With M06-SX, we obtain for InTaO4 (indium tantalate) in No. 63 (-2.4% biaxial strain in the (001) plane, other dimensions held) a theoretical Eg of 5.13 eV.

Calculations on SrCuSe2 in No. 63 (-2.4% biaxial strain in the (001) plane) with HSE06 hybrid DFT yield a theoretical Eg of 0.00 eV.